Calculated properties

Q: What does PBEsol give for BiRhF6 [R-3]?
A: The unit cell dimension c is 14.81 Å, the density ρ is 5.971 g cm⁻³ and the average distance from each atom to its closest neighbor is 2.010 Å.

Task: estimate the r2SCAN+D3(BJ)-ATM result for Al2PSb [Pmc21] (-1.2% uniaxial strain along [001]).
Answer: average volume per atom 24.2 A^3/atom